At the r2SCAN on r2SCAN+rVV10 geometries level, a surface O atom (bonded to Hf, and to Si of the adsorbate; accepting an H bond from O; level with the adsorbate-free surface's top heavy atom) beside the adsorbed product of the step O-H* + SiCl4 → O-SiCl3* + HCl on monoclinic HfO2(-111) hydroxylated to 2.3 bridged and 2.3 terminal OH groups/nm² (adsorbate coverage of 0.76 per nm²) (remark: the product may have lower forms) shows a Q_Bader of O (ground state) of -1.46 e and a Bader charge of O with the core hole (hole charge included) of -0.85 e.

According to r2SCAN on r2SCAN+rVV10 geometries, a surface O atom (bonded to H and Si, and to In of the adsorbate; 0.1 Å above the adsorbate-free surface's top heavy atom) beside the adsorbed product of the step In-O-H* + Hf(NMe2)4 → In-O-Hf(NMe2)3* + HNMe2 (earlier: InMe3 binds at O-H and loses Me as CH4, then H2O replaces the grafted group's Me with OH, releasing CH4 (twice)) on (101) surface of α-cristobalite SiO2 with a single-silanol density of 4.9 nm⁻² (adsorbate coverage of 0.61 per nm²) (remark: the product may have lower forms) has a Q_Bader of O (ground state) of -1.48 e and a Bader charge of O with the core hole (hole charge included) of -0.90 e.

At the r2SCAN on r2SCAN+rVV10 geometries level, an O atom (in C2F3O2; bonded to C, and to Al of the surface) of reacted CF3COOH (split into C2F3O2 (on Al) and H (on O)) on amorphous Al2O3 with a surface OH density of 7.2 nm⁻² (adsorbate coverage of 0.90 per nm²) (remark: one small patch, and a learned potential made the glass; the surface is metastable, as it has a lower form; other products may be lower) shows a Q_Bader of O (ground state) of -1.31 e, a Bader charge of O with the core hole (hole charge included) of -0.75 e and an adsorbate Bader electron gain in the core-hole state (overstates charge transfer) of 0.11.